Computed values

Task: estimate the LAK on r2SCAN geometries result for an O atom (bonded to 2 In and 1 Ga; 3.38 Å from the defect) at interstitial H (charge -1; as H on metal; nearest metals In at 1.9 Å, In at 1.9 Å, Ga at 2.8 Å, Ga at 2.8 Å and Zn at 3.2 Å) in InGaZnO4 (amorphous) (remark: such values missed their lab check; a learned potential made the glass; usually not the lowest form at this charge; includes a lasting rearrangement of the glass).
Answer: oxygen-17 quadrupolar coupling C_Q 3.93 MHz